Simulation summary

r2SCAN run on CsHgPdF5 in Imma finished: Hg quadrupolar coupling constant C_Q (absolute value) = 126 MHz, highest nuclear quadrupole resonance frequency of mercury = 65.5 MHz
r²SCAN+rVV10 run on C5H9N2O8Tm in C2221 finished: square root of the a-axis mean-square displacement of O at 298 K = 0.145 Å, r.m.s. amplitude of vibration of oxygen parallel to the b axis at 298 K = 0.135 Å, 298 K rms displacement ⟨u_c²⟩^(1/2) of oxygen atoms = 0.167 Å
r2SCAN run on Li4GeIrO6 in C2, 193Ir Mössbauer effect finished: nuclear quadrupole splitting of Ir = -4.73 mm/s, EFG V_zz (Ir) = -30.3 ×10²¹ V/m², iridium electric field gradient (EFG) asymmetry parameter = 0.26
r²SCAN+rVV10 run on LaMgAuTe3 in P21/m, 197Au Mössbauer effect finished: nuclear quadrupole splitting of Au = 0.90 mm/s, EFG V_zz (Au) = 8.21 ×10²¹ V/m², gold electric field gradient (EFG) asymmetry parameter = 0.48
r2SCAN run on ScPd3Pt in C2/m finished: EFG V_zz (Pt) = 8.96 ×10²¹ V/m², platinum electric field gradient (EFG) asymmetry parameter = 0.87
r²SCAN+U run on Sm2Co(SO4)2(TeO3)2 in P-1, 300 K finished: lattice thermal conductivity along the a axis within a single 100 nm grain = 2.3 W/m-K, lattice contribution to the thermal conductivity along b within one grain of size 100 nm = 1.5 W/m-K, lattice contribution to the thermal conductivity along c within one grain of size 100 nm = 1.5 W/m-K
r²SCAN+rVV10 run on FrAuPo in Pmma, 197Au Mössbauer effect finished: nuclear quadrupole splitting of Au = -4.34 mm/s, EFG V_zz (Au) = -39.9 ×10²¹ V/m², gold electric field gradient (EFG) asymmetry parameter = 0.40
r2SCAN run on Sc4FeIr3 in I4/mmm finished: antiferromagnetic transition temperature = 241 K, magnetic ordering temperature in the mean-field approximation = 296 K, asymptotic Curie temperature = 289 K, magnon bandwidth W = 170 meV
r²SCAN + SOC run on V2WMn in P4/mmm finished: MAE density = -0.71 MJ/m³, anisotropy energy E_ani = -0.083 meV per magnetic atom
r2SCAN run on YNiIr2B in P4/mmm, 193Ir Mössbauer effect finished: nuclear quadrupole splitting of Ir = -3.14 mm/s, EFG V_zz (Ir) = -18.9 ×10²¹ V/m², iridium electric field gradient (EFG) asymmetry parameter = 0.70
r²SCAN+rVV10 run on Cu3VS4(110) on top of YCrO3(100) finished: W_sep = 0.92 J m⁻², interfacial dipole = 1.79 eV
r²SCAN + SOC run on CaCrTeO6 in P-31c finished: orbital moment per Cr atom for M ∥ [1 −0.52 −0.24] = -0.033 Bohr magnetons, orbital moment per Cr atom for M ∥ [0.30 1 −0.69] = -0.031 Bohr magnetons
r2SCAN run on CoNi5Pt6 in Cmmm finished: ⟨V_Bader⟩(Co) = 9.7 Å³, ⟨V_Bader⟩(Ni) = 9.9 Å³, ⟨V_Bader⟩(Pt) = 16.5 Å³
r2SCAN run on YbIrSi in Pnma finished: first (lowest) plasmon energy = 17.16 eV, width of the hyperbolic frequency range = 0.00 eV
r2SCAN run on LaRhAs in I41md finished: root-mean-square displacement of La along one axis at 298 K = 0.095 Å, root-mean-square displacement of Rh along one axis at 298 K = 0.098 Å, root-mean-square displacement of As along one axis at 298 K = 0.091 Å
r2SCAN run on Yb6IrO12 in R-3 finished: EFG V_zz (Ir) = 8.82 ×10²¹ V/m², iridium electric field gradient (EFG) asymmetry parameter = 0.00, Ir quadrupolar coupling constant C_Q (absolute value) = 174 MHz, highest nuclear quadrupole resonance frequency of iridium = 87.1 MHz
r²SCAN+rVV10 with HSE06 band edges run on P-1 Fe3Al2Si3(001) on R-3m Ge4As2Te7(0001) (remark: this method missed its lab check) finished: conduction band offset (Fe3Al2Si3 relative to Ge4As2Te7) = 0.80 eV
r2SCAN run on ordered Ba0.25Ca0.75Au in P4/mmm finished: Au quadrupolar coupling constant C_Q (absolute value) = 99.7 MHz, highest nuclear quadrupole resonance frequency of gold = 51.8 MHz
r²SCAN+rVV10 run on YCBr in C2/m finished: daylight transmittance of a 10 nm film = 83 %
r2SCAN run on Cu2AuAsS4 in I-42m finished: EFG V_zz (Au) = 12.5 ×10²¹ V/m², gold electric field gradient (EFG) asymmetry parameter = 0.00
r²SCAN + SOC run on Co4Ni2Pd3 in C2/m finished: orbital moment per Ni atom for M ∥ [−0.47 0 1] = 0.055 Bohr magnetons
G0W0 from r²SCAN run on SrCu2O2 in I41/amd, on the r2SCAN structure finished: calculated energy band gap = 3.2 eV [experiment: optical gap 3.3 eV (tetragonal, direct, approximate)]
r²SCAN+rVV10 run on BaAg2SnSe2S2 in C2 finished: root-mean-square displacement of Ag along one axis at 0 K = 0.054 Å, root-mean-square displacement of Ba along one axis at 0 K = 0.043 Å, root-mean-square displacement of Sn along one axis at 0 K = 0.040 Å, root-mean-square displacement of Se along one axis at 0 K = 0.047 Å, root-mean-square displacement of S along one axis at 0 K = 0.057 Å
r2SCAN run on AuV3O9 in C2/c finished: EFG V_zz (Au) = -12.9 ×10²¹ V/m², gold electric field gradient (EFG) asymmetry parameter = 0.14, Au quadrupolar coupling constant C_Q (absolute value) = 171 MHz, highest nuclear quadrupole resonance frequency of gold = 85.6 MHz